Q: What does harmonic transition-state theory on r²SCAN+rVV10//rev-vdW-DF2 give for the reaction CH3CC* → CH2CC* + H* on Si-terminated hexagonal MoSi2(10-11) (remark: the same calculation in rev-vdW-DF2 missed its lab check on barriers)?
A: The log10 of the rate constant of the forward reaction in s⁻¹ at 200 °C is -1.0, the log10 of the rate constant of the forward reaction in s⁻¹ at 300 °C is 1.5, the log10 of the rate constant of the forward reaction in s⁻¹ at 400 °C is 3.2 and the log10 of the reverse rate constant in s⁻¹ at 300 °C, per site at unit coverages is 6.3.

Q: What does rev-vdW-DF2 give for the reaction AlCl3* → AlCl2* + Cl* on Rh(111) (remark: this method puts whole depositions too far uphill)?
A: The reaction energy at infinite separation of the adsorbed species is -0.25 eV.

Task: estimate the RPBE ΔSCF on r²SCAN+rVV10 geometries result for a C atom (bonded to 3 H and N; one of 2 alike) of intact adsorbed SiMe3(NMe2) on bare NiSi(010), in the setting Pnma, whose b is the shortest axis (coverage 0.89 per nm²) (remark: its lab check passed, but had no case like this; the thin slab distorts; the surface is metastable, as it has a lower form).
Answer: C 1s core-level binding energy (CLBE, Fermi-level reference, aligned to one measured peak) 285.89 eV

Q: What does r²SCAN+rVV10 give for an unsupported (001) nanosheet comprising 12 cationic layers of orthorhombic Pca21-ZrO2 (polar axis c, with 2 H2O taken up on each face and 1 × (H⁺ taken off on the positive face and H⁺ added on the negative face) per 27 Å² cell) (remark: not checked against measurements)?
A: The tensile surface stress along the 5.06 Å in-plane lattice vector (compression negative) is 0.51 N/m, the surface stress perpendicular to the 5.06 Å cell edge (tensile positive) is -0.82 N/m and the shear surface stress along the 5.06 Å cell edge (absolute value) is 1.04 N/m.

Q: What does optB88-vdW//rev-vdW-DF2 give for adsorbed CCHCHC on Ru(10-11) (remark: the same calculation in rev-vdW-DF2 missed its lab check)?
A: The E_f (vs. CH4(g), H2(g)) is 3.04 eV.

Q: What does r²SCAN+rVV10//rev-vdW-DF2 give for the reaction SiBrCl2* → SiCl2* + Br* on Si-terminated TaSi2(10-12) (remark: not checked against measurements)?
A: The reaction energy at infinite separation of the adsorbed species is -0.41 eV.

Task: estimate the r²SCAN with semicore states result for an O atom (bonded to 2 In and 1 Zn at 1.94 to 2.23 Å) in reduced-density amorphous InGaZnO4 (ρ = 5.24 g cm⁻³) (defect-free, quenched sample 4) (remark: such values missed their lab check; a learned potential made the glass).
Answer: ¹⁷O quadrupolar coupling constant C_Q 4.47 MHz

Q: What does r²SCAN give for the (100) surface of HfN in Fm-3m (15.8 Å slab, relaxed in the 1×1 cell, cut between atomic planes 2.26 Å apart, with Hf and N outermost on both sides, for the Hf atom 2.35 Å below the outermost atom)?
A: The out-of-plane displacement Δz from the bulk site (positive outward) is -0.02 Å, the displacement parallel to the surface from the ideal bulk site is 0.00 Å, the net Bader charge is 1.87 e and the minimum Hf-N distance is 2.262 Å.